## Ca₃In₂O₆ (space group Pbam, No. 55)
HSE06 hybrid DFT results
volume: 13.3 Å³/atom

## BeCdSi2P4 (space group I-4)
r2SCAN meta-GGA results
volume: 18.9 Å³/atom

## CuAg₇ (space group P4/mmm, No. 123)
r2SCAN+rVV10 results
volume: 16.3 Å³/atom

## Cu₂HgGeTe₃Se (space group Cm, No. 8)
r2SCAN+rVV10 results
volume: 26.8 Å³/atom